First-principles data

| Compound | experiment | Functional | ρ [g/cm³] | Decomposition energy ΔE_d (compound minus competing phases) [meV per atom] | Atomisation energy per atom [eV/atom] |
|---|---|---|---|---|---|
| arsenopyrite-type RuSbS | density 7.76 g/cm³ (arsenopyrite type, 298 K, X-ray density) | r²SCAN+rVV10 | 7.70 | -36 | 4.74 |